DFT results

* P-4m2 InGaAs2(100) [zincblende (110)] on P-4m2 AlGaAs2(112) [zincblende (110)], fit 4: r²SCAN+rVV10 with dielectric-dependent hybrid r²SCAN band edges (remark: not checked against measurements) valence band lineup (InGaAs₂ measured from AlGaAs₂) 0.45 eV, conduction band lineup (InGaAs₂ measured from AlGaAs₂) -0.82 eV
* Ir(111) on a Sr-terminated SrHfO₃(101) (orthorhombic perovskite structure) substrate: r²SCAN+rVV10 (remark: this method failed a lab check: a work of adhesion's change between two substrates) interfacial cleavage energy 1.02 J/m^2, work of adhesion (capped at twice the metal surface energy) 1.02 J/m^2, contact angle θ 130 °
* rock-salt LaBi(100) on a monoclinic MgWO₄(010) substrate: r²SCAN+rVV10 shortest interfacial contact distance 2.71 Å, interface dipole 0.37 eV
* cubic ScSe(100)/orthorhombic Gd₃NbO₇(010) Schottky contact: r²SCAN+rVV10 with HSE06 band edges (remark: this method failed a lab check: a barrier's change between two metals on one substrate; 4f levels left out) n-type Schottky barrier height 0.83 eV, p-type Schottky barrier height 3.43 eV